Calculated properties

Compound & System & Method & Remark & Energetically favoured defect charge q throughout the energy gap of 4H-SiC [e] \\
\hline
C dangling bond (backed by three C, a C on a Si site of the top layer) with added SH near the interface of SiO2 on the polar faces of 4H-SiC (model 4) & 1.1 Å deep in 4H-SiC, interface 1, Si-face (0001) 4H-SiC/SiO$_2$ & DFT-HSE06 & one site in one model; shallow levels aren't counted; a lower structure may be missing; its depth differs with its charge & 0.00 \\